| Crystal | Symmetry | System | Theory | Remark | E_form [eV] |
|---|---|---|---|---|---|
| PbTi₂SnO₆ | Amm2, No. 38 | neutral H interstitial defect (Hᵢ), 30-atom cell, from the pure elements | N12 | doubtful: it includes the strain energy of another functional's geometry | 1.05 |